DFT results

Compound, Space group, Theory, Mean density of states in a window of roughly ±0.2 eV centred on EF [states/eV per atom]
KHg4Bi3, "P4/mmm, tetragonal", HSE12s, 0.309
Ti2Nb2Cu3, P3m1, PBEsol, 1.090